According to r2SCAN+rVV10, the band of the bend of OH bonded to two Hf (mixed with the bend of CH bonded to two C and Ru; the 2nd highest in wavenumber of 4 such; one mode per cell) at the reacting site after the step O-H* + RuCp2 → O-Ru(C5H5)* + CpH on hydroxylated monoclinic HfO2(-111) slab carrying 2.3 bridging and 2.3 terminal OH groups per square nanometer (simulation cell of 1.3 nm²) (remark: not checked against measurements; the product may have lower forms) has an infrared intensity I_⊥ (per cell, field perpendicular to the surface plane) of 16 km/mol. At the GGA-PBEsol level, the band of the O-H stretch of OH bonded to Si (one mode per cell) at the reacting site after the step O-H* + SiMe3(NMe2) → O-SiMe3* + HNMe2 on hydroxylated α-cristobalite SiO2(101) (single silanols, 4.9 OH/nm²) (simulation cell of 1.6 nm²) (remark: not checked against measurements; the product may have lower forms; rough, from few k-points) shows an in-plane infrared intensity I_x + I_y per cell of 89 km/mol. At the r2SCAN+rVV10 level, the band of the Ga-O stretch of OH bonded to Ga (one mode per cell) at the reacting site before the step O-H* + Si2Cl6 → O-Si(SiCl3)Cl2* + HCl (SiCl3 = trichlorosilyl) on amorphous InGaZnO4 surface with 6.9 OH groups per nm² (simulation cell of 1.2 nm²) (remark: not checked against measurements; one small patch, and a learned potential made the glass) shows an infrared intensity I_⊥ (per cell, field perpendicular to the surface plane) of 19 km/mol. According to GGA-PBEsol, the band of the symmetric Hf-N stretch of N bonded to two C and Hf (mixed with the rock of CH3 bonded to N; symmetric N-C stretch of CH3 bonded to N; one mode per cell) at the reacting site after the step O-H* + Hf(NMe2)4 → O-Hf(NMe2)3* + HNMe2 on Si0.5Ge0.5(100), with OH on each dimer's Si and H on its Ge, on alternate sides of the row (1.2 nm² cell) (remark: not checked against measurements; one random arrangement of the alloy; the product may have lower forms; rough, from few k-points) has an in-plane infrared intensity I_x + I_y per cell of 5.9 km/mol. At the GGA-PBEsol level, the band of the Ga-C stretch of CH3 bonded to Ga and Mo (one mode per cell) at the reacting site after the step GaMe3 → GaMe2* + Me* on bare (110)-oriented Mo (simulation cell of 1.1 nm²) (remark: not checked against measurements; the product may have lower forms) shows an infrared intensity I_⊥ (per cell, field perpendicular to the surface plane) of 1.1 km/mol. According to GGA-PBEsol, the band of the wag of NH2 bonded to Hf and Si (the 3rd highest in wavenumber of 4 such; one mode per cell) at the reacting site after the step N-H* + HfI4 → N-HfI3* + HI on β-Si3N4(0001) with 6.0 NH2/nm² and 6.0 NH/nm² (simulation cell of 1.5 nm²) (remark: not checked against measurements; the product may have lower forms) has an infrared intensity I_⊥ (per cell, field perpendicular to the surface plane) of 38 km/mol. According to GGA-PBEsol, the band of the antisymmetric deformation of CH3 bonded to Si (mixed with the antisymmetric deformation of CH3 bonded to Ru and Si; 2 modes per cell) at the reacting site before the step SiMe3* → SiMe2* + Me* (earlier: SiMe3(NMe2) dissociates at its bond to NMe2) on bare (0001)-oriented Ru (simulation cell of 1.0 nm²) (remark: not checked against measurements) has an infrared intensity I_⊥ (per cell, field perpendicular to the surface plane) of 0.0 km/mol. At the rev-vdW-DF2 level, the band of the symmetric Sn-H stretch of SnH2 bonded to Ge (one mode per cell) at the reacting site after the step SnH4(g) → SnH3* + H* (at neighbouring atoms of two dimers in one row (bare Si and bare Ge)) on clean Si(001)-2×1 (2.4 nm² cell) (remark: not checked against measurements; the product may have lower forms) shows an infrared intensity I_⊥ (per cell, field perpendicular to the surface plane) of 70 km/mol. According to HSE06-D3(BJ), the band of the symmetric Mo-F stretch of F bonded to Mo (mixed with the Al-O stretch of O bonded to three Al and Mo; one mode per cell) at the reacting site after the step MoF6 → MoF5* + F* on bare α-Al2O3(0001) (1.4 nm² cell) (remark: not checked against measurements; the product may have lower forms; less sure, as it couples to atoms that were held) has an infrared intensity I_⊥ (per cell, field perpendicular to the surface plane) of 4.8 km/mol. According to GGA-PBEsol, the band of the antisymmetric Mo-F stretch of F bonded to Al and Mo (mixed with the motion of the slab's own bonds; 2 modes per cell) at the reacting site after the step MoF6 → MoF5* + F* on bare (111)-oriented Al (simulation cell of 1.1 nm²) (remark: not checked against measurements; the product may have lower forms; less sure, as it couples to atoms that were held) has an infrared intensity I_⊥ (per cell, field perpendicular to the surface plane) of 0.5 km/mol. At the GGA-PBEsol level, the band of the bend of SH bonded to Ge (the higher in wavenumber of 2 such; one mode per cell) at the reacting site before the step S-H* + SiMe3(NMe2) → S-SiMe3* + HNMe2 on Ge(100)-(2×1) surface made up of H–Ge–Ge–SH dimers with all SH groups on one side of the row (simulation cell of 1.3 nm²) (remark: not checked against measurements) shows an infrared intensity I_⊥ (per cell, field perpendicular to the surface plane) of 0.5 km/mol. According to GGA-PBEsol, the band of the N-H stretch of weakly hydrogen-bonded NH bonded to Al and Hf (one mode per cell) at the reacting site before the step N-H* + N-Hf(NH2)3* → (N)2Hf(NH2)2* + NH3 (earlier: HfCl4 binds at N-H and loses Cl as HCl, then NH3 replaces the grafted group's Cl with NH2, releasing HCl (three times)) on NH2/H-terminated AlN(10-10) (one NH2 on each surface Al, one H on each surface N) (simulation cell of 0.9 nm²) (remark: not checked against measurements; another conformer than in r2SCAN+rVV10; rough, from few k-points) has an in-plane infrared intensity I_x + I_y per cell of 300 km/mol. According to rev-vdW-DF2, the band of the bend of IrH bonded to 9 Ir (the lower in wavenumber of 2 such; one mode per cell) at the reacting site after the step Pt(MeCp)Me3 → C9H15Pt* + H* (Pt(MeCp)Me3 dissociates at a C-H bond of the ring's methyl) on bare Ir(111) (1.0 nm² cell) (remark: not checked against measurements; the product may have lower forms) has an infrared intensity I_⊥ (per cell, field perpendicular to the surface plane) of 0.0 km/mol. According to r2SCAN+rVV10, the band of the O-H stretch of OH bonded to two Zr (4 modes per cell) on hydroxylated monoclinic ZrO2(001) (bridging OH density 7.5 nm⁻²) (simulation cell of 1.1 nm²) (remark: not checked against measurements) has an infrared intensity I_⊥ (per cell, field perpendicular to the surface plane) of 41 km/mol.